Computed values

- interstitial hydrogen near the interface between Al2O3 and Si(001), 0.5 Å into the amorphous Al2O3 from interface 1, the upper (001) face of Si against Al2O3, bonded to 1 O at charge +1, bonded to 1 Al at charge -1: HSE (remark: one site in one model; a metastable level; its rebonding leaves an atom further out short of a bond; this method missed its lab check; includes rebonding) vertical charge transition level above the Si VBM (charge 0 → -1) 1.20 eV, lattice relaxation energy following the vertical 0 → -1 transition 0.26 eV, mass-weighted structural difference between the equilibrium geometries in charge states 0 and -1 10.3 amu^½ Å
- an O vacancy near the interface of Al2O3/SiO2 on Si(001), 1.4 Å into the amorphous SiO2 from interface 4, the lower (001) face of Si against SiO2, at a site bonded to 2 Si: HSE (remark: one site in one model; a metastable level; includes a wider rearrangement of the stack; this method missed its lab check; includes rebonding) vertical charge transition level above the Si VBM (charge +2 → +1) 0.72 eV, lattice relaxation energy following the vertical +2 → +1 transition 0.48 eV, mass-weighted structural difference between the equilibrium geometries in charge states +2 and +1 22.0 amu^½ Å
- V_Si defect near SiO2-covered Si(001) (model 3), 4.9 Å into the Si from interface 1, at a site bonded to 4 Si: HSE (remark: one site in one model; one charge is only metastable; this method missed its lab check) vertical charge transition level above the Si VBM (charge +2 → +1) -0.08 eV, lattice relaxation energy following the vertical +2 → +1 transition 0.16 eV, vertical charge transition level above the Si VBM (charge +1 → +2) -0.29 eV, lattice relaxation energy following the vertical +1 → +2 transition 0.05 eV, mass-weighted structural difference between the equilibrium geometries in charge states +2 and +1 1.8 amu^½ Å
- Si vacancy near the interface of HfO2/SiO2 on (001)-oriented Si, in Si, 4.4 Å from interface 1 (upper Si(001) face in contact with SiO2), site coordinated by 4 Si: HSE (remark: one site in one model; a metastable level; the defect moves or rebonds away from this site; a nearby site is lower; a lower state of another sort isn't counted; not converged with the cell's size; this method missed its lab check; includes rebonding) vertical charge transition level above the Si VBM (charge +2 → +1) 0.02 eV, mass-weighted structural difference between the equilibrium geometries in charge states +2 and +1 18.5 amu^½ Å